{"compound": "ScInSi2O7", "space_group": "C2", "system": "+4.5% shear strain between [010] and [001]", "method": "GGA-PBE", "elastic strain energy [meV/atom]": 6.485, "shear stress component [GPa]": 3.780}
{"compound": "MoReS2Se2", "space_group": "P3m1", "method": "optB86b-vdW", "theoretical band gap [eV]": 0.00}
{"compound": "SnPtS4", "space_group": "C2/m", "system": "-2% biaxial strain in the (100) plane", "method": "DFT-LDA", "mean atomic volume [Å³ per atom]": 19.5}
{"compound": "GaAl5P6", "space_group": "Cm", "method": "GGA-PBE", "harmonic mean of the directional hole effective masses [mₑ]": 0.408}
{"compound": "Zr2GeSiO8", "space_group": "I-4", "system": "-1.2% uniaxial strain along [001]", "method": "MACE-MPA-0 (machine-learned potential)", "mean atomic volume [Å³ per atom]": 10.5}
{"compound": "Mn7CoCr4O16", "space_group": "C222", "method": "r²SCAN", "largest atomic spin magnetic moment [Bohr magnetons]": 4.460}
{"compound": "PbHgSeTe", "space_group": "P6_3mc", "method": "DFT-LDA", "harmonic mean of the directional hole effective masses [mₑ]": 0.499}
{"compound": "ScAlO3", "space_group": "R3c", "method": "GGA-PBEsol", "volumetric mass density [g cm⁻³]": 4.084, "mean nearest-neighbor separation [angstrom]": 1.913, "unit-cell edge length a [angstrom]": 5.070, "c-axis lattice parameter [angstrom]": 13.14, "⟨dNN⟩ (Sc site, 6-fold coordination) [angstrom]": 2.126, "measured": "ScAlO3 (perovskite, Pnma): density = 4.28 g/cm³"}